Simulation summary

With AM05, we obtain for a nanosheet of Ag1 As2 Bi1 Se6 (keeping the AgP$_2$BiSe$_6$ lattice) a CBM effective mass of 0.12 m_0.
Calculations on Sn3Si3N8 in Pm with PBEsol+D3(BJ) yield a CBM effective mass of 0.32 m_0.
Calculations on orthorhombic As1 Ca1 Mg1 P1 Sr1 in Cmc2$_1$, #36 (+3.6% (100) biaxial strain) with r2SCAN yield a CBM effective mass of 0.41 m_0.
Calculations on monoclinic C$_2$H$_6$N$_4$Se$_2$ in P2$_1$/c, #14 with LDA yield a CBM effective mass of 3.77 m_0.
With WC, we obtain for tetragonal Se2 Te1 Zn3 in I$\bar{4}$m2, #119 a CBM effective mass of 0.07 m_0.
With LDA, we obtain for triclinic C$_4$H$_9$NO$_2$Se in P$\bar{1}$, #2 (remark: doubtful) a CBM effective mass of 2.52 m_0.
Calculations on C10H6O6 in C2/c with LDA yield a CBM effective mass of 3.65 m_0.
With TASK, we obtain for triclinic O1 Se3 Te1 in P1, #1 (+3% (001) biaxial strain) (remark: doubtful) a CBM effective mass of 1.12 m_0.
Measurements on unstrained ZnTe (cubic, F-43m) find an electron mass of 0.122 m_e. Calculations on cubic zinc telluride in F$\bar{4}$3m, #216 ([110], [001] shear strain component = +3.38%) with SG4 yield a CBM effective mass of 0.09 m_0.
With WC, we obtain for NbCoSi in F-43m a CBM effective mass of 0.21 m_0.
With PBEsol, we obtain for rhombohedral Pb5 S1 Te4 in R$\bar{3}$m, #166 a CBM effective mass of 0.12 m_0.
Calculations on trigonal Mo1 S5 Te1 W2 in P3m1, #156 with vdW-DF2 yield a CBM effective mass of 0.45 m_0.
With HSE06, we obtain for rhombohedral Be1 Cd6 Te7 in R3, #146 a CBM effective mass of 0.11 m_0.
With rev-vdW-DF2, we obtain for PAt3 in R-3 a CBM effective mass of 0.24 m_0.
With r2SCAN, we obtain for Lu8O8H7F in R3m (at 15 GPa) a CBM effective mass of 0.84 m_0.
Calculations on tetragonal As1 Nb9 O25 in P4/n, #85 ([110] axis strained uniaxially by -1.5%) with r2SCAN+rVV10 (remark: doubtful) yield a CBM effective mass of 0.99 m_0.
With HSE06+D3(BJ), we obtain for triclinic C$_3$H$_5$NTe$_2$ in P$\bar{1}$, #2 a CBM effective mass of 0.97 m_0.
With LDA, we obtain for Li2NbVSe4 in P-6m2 a CBM effective mass of 1.04 m_0.
Calculations on triclinic Hg2 Mg3 S4 Se2 Zn1 in P1, #1 with r2SCAN-L yield a CBM effective mass of 0.21 m_0.
Calculations on cubic calcium metasilicate perovskite (ε = -4.5% along [001], all other strain components zero) with rMGGAC yield a CBM effective mass of 0.48 m_0.
With HSE06, we obtain for cubic calcium pyrotantalate in Fd$\bar{3}$m, #227 (+1% (001) biaxial strain) a CBM effective mass of 0.70 m_0.
Calculations on cubic Cs2 F6 K1 Mo1 in Fm$\bar{3}$m, #225 with PBEsol (remark: doubtful) yield a CBM effective mass of 4.31 m_0.
With r2SCAN, we obtain for trigonal O8 Pb1 Zn7 in P3m1, #156 a CBM effective mass of 0.63 m_0.
Calculations on triclinic CH$_3$N$_3$O$_2$Se in P$\bar{1}$, #2 (+1.6% (010) biaxial strain, out-of-plane dimension fixed) with rVV10 yield a CBM effective mass of 2.59 m_0.